First-principles data

Crystal; Space group; Case; Method; Remark; Result
orthorhombic YbAgIn2; Cmcm, No. 63; -; PET-OMat-S (machine-learned potential); -; bulk modulus 65 GPa
Hf2ZrCN2; C2/m; O substituting for N, 1 in 10; HSE06 hybrid DFT; -; density of states within about 0.4 eV of the Fermi level 0.222 states/eV per atom
tetragonal TaNb6; I4/mmm, No. 139; (100) facet, 6.5 Å slab; r2SCAN meta-GGA; doubtful: the cells may differ in a second way, such as a distortion that only some of them made, so their differences needn't come from the stated change; work function 3.65 eV
Ti2ZrMoC4; R3m; (11-20) surface, 4.7 Å film; HSE06 hybrid DFT; -; theoretical band gap 0.00 eV
TaSnPtS6; -; sheet; DFT (PBEsol); doubtful; work function 5.27 eV
trigonal VSnS2Se2; P-3m1, No. 164; Cr_V defect, 1 in every 4 substituted; r2SCAN meta-GGA; doubtful: it includes the strain energy of another functional's geometry; substitution energy 0.54 eV
trigonal CoAl6Si2; P31m, No. 157; neutral V_Si defect, 27 atoms/cell; vdW-DF2; -; density of states within about 0.4 eV of the Fermi level 0.324 states/eV per atom
trigonal La2Al2PbGe3; P3m1, No. 156; -; SevenNet-0 (machine-learned potential); -; energy of formation -0.47 eV per atom